DFT results

According to GGA-PBEsol, LaMnGe (lanthanum manganese germanide) (P4/nmm, No. 129) (-2% uniaxial strain along [001]) has a total magnetic moment per atom of 0.59 μB/atom.
At the vdW-DF2 level, Gd2CN2O2 (P-3m1) (+1.6% biaxial strain in the (0001) plane, other dimensions held) shows a total magnetic moment per atom of 2.00 μB/atom.
According to rev-vdW-DF2, AuCoCl3 (Cmc21) has a total magnetic moment per atom of 0.60 μB/atom.
According to GGA-PBEsol, BaVNiAs$_2$ (barium vanadium nickel arsenide) (I$\bar{4}$m2, No. 119) (spins 120° spiral) has a total magnetic moment per atom of 0.00 μB/atom.
At the LDA (VWN) level, MnFe2 (Fmmm) (+1.6% biaxial strain in the (001) plane, other dimensions held) shows a total magnetic moment per atom of 1.64 μB/atom.
At the r²SCAN level, Mn$_3$Co$_3$Pt$_2$Ni$_2$ intermetallic (P4mm, No. 99) shows a total magnetic moment per atom of 1.58 μB/atom.
At the r²SCAN level, TiFe$_3$In$_2$ intermetallic (P4/mmm, No. 123) (remark: doubtful) shows a total magnetic moment per atom of 1.06 μB/atom.
At the LAK level, VCuCd$_2$ intermetallic (P4/mmm, No. 123) shows a total magnetic moment per atom of 0.00 μB/atom.
At the LAK level, L12-ordered Fe$_3$Pt shows a total magnetic moment per atom of 2.35 μB/atom. In the lab, it shows a saturation moment per atom of 2.2 μB (Cu3Au (L1_2) type, ordered, extrapolated to 0 K, magnetization).
At the GGA-PBEsol level, KGdRu2O6 (P4/mmm) (remark: doubtful) shows a total magnetic moment per atom of 0.76 μB/atom.
According to PBEsol+SOC, MoFeIr2 (Pmmm) (on the lattice of CrFeIr2) has a total magnetic moment per atom of 0.60 μB/atom.
According to LDA, MnS$_6$F$_2$ (C2/m, No. 12) has a total magnetic moment per atom of 0.56 μB/atom.
According to EV93, Mn$_{12}$Si$_5$ (manganese silicide) (R32, No. 155) has a total magnetic moment per atom of 1.82 μB/atom.
At the MN15-L level, Mn$_3$Pt$_{12}$Cu intermetallic (P4/mmm, No. 123) shows a total magnetic moment per atom of 0.86 μB/atom.
According to r²SCAN, CoAgCu$_2$ intermetallic (Pmm2, No. 25) has a total magnetic moment per atom of 0.48 μB/atom.
At the r²SCAN level, MnW$_5$ intermetallic (Cmmm, No. 65) (spins alternating (110) planes) shows a total magnetic moment per atom of 0.00 μB/atom.
At the r²SCAN level, UCu$_2$P$_2$ (uranium copper phosphide) (P$\bar{3}$m1, No. 164) (+1.5% biaxial strain in the (10-10) plane) shows a total magnetic moment per atom of 0.40 μB/atom.
According to r²SCAN, CaSb$_2$VO$_6$ (R3, No. 146) has a total magnetic moment per atom of 0.10 μB/atom.
At the HSE level, Mn$_4$CoPtNi$_4$ intermetallic (P4/m, No. 83) (remark: not the ground state) shows a total magnetic moment per atom of 2.04 μB/atom.
At the vdW-DF-C09 level, MoPt$_2$S$_6$ (molybdenum platinum sulfide) (C2/m, No. 12) shows a total magnetic moment per atom of 0.17 μB/atom.
At the LDA level, Hf2TiVO8 (Pmm2) shows a total magnetic moment per atom of 0.08 μB/atom.
According to r²SCAN, Pd$_9$Ni$_2$Te (palladium nickel telluride) (P4/mmm, No. 123) has a total magnetic moment per atom of 0.31 μB/atom.
According to GGA-PBEsol, PrVOSe$_2$ (C2/m, No. 12) (-1% biaxial strain in the (001) plane) has a total magnetic moment per atom of 0.80 μB/atom.
According to GGA-PBEsol, KNp$_2$Te$_6$ (potassium neptunium telluride) (Immm, No. 71) (+2% biaxial strain in the (001) plane) (remark: doubtful: the k-mesh, or the interpolation on it, may be too coarse) has a total magnetic moment per atom of 0.69 μB/atom.
At the LDA level, IrNi$_5$ intermetallic (P$\bar{6}$2m, No. 189) (+1.5% biaxial strain in the (0001) plane, other dimensions held) shows a total magnetic moment per atom of 0.60 μB/atom.
At the r²SCAN level, NiCo2HfO6 (R3) (+1.6% biaxial strain in the (0001) plane) shows a total magnetic moment per atom of 0.20 μB/atom.
According to BEEF-vdW, Ir$_7$Ni$_3$ intermetallic (C2/m, No. 12) (+2.25% biaxial strain in the (001) plane) has a total magnetic moment per atom of 0.24 μB/atom.
At the GGA-PBEsol level, FePd2Co2Pt4 (Cm) shows a total magnetic moment per atom of 0.96 μB/atom.
According to GGA-PBEsol, Sr2ReRhO6 (R-3) has a total magnetic moment per atom of 0.07 μB/atom.
At the GGA-PBEsol level, Fe$_2$Sb$_3$ (iron antimonide) (R$\bar{3}$c, No. 167) (+0.75% biaxial strain in the (0001) plane) shows a total magnetic moment per atom of 0.19 μB/atom.
According to MS-B86bl, CaMnPH (P6$_3$mc, No. 186) (on the lattice of CaZnPH) has a total magnetic moment per atom of 1.22 μB/atom.
According to HISS, Cr$_2$O$_3$ (chromium oxide) (Immm, No. 71) (spins parallel) has a total magnetic moment per atom of 1.20 μB/atom.